| compound | symmetry | method | E_form [eV per atom] |
|---|---|---|---|
| ordered Sc₀.₆Al₀.₄N | C2/m | GGA-PBEsol | -1.72 |